DFT results

MgTa5C6 (C2/m)
functional: DFT-r2SCAN
spectral position of the reflectivity minimum: 400 nm
reflectance at the dip: 32 %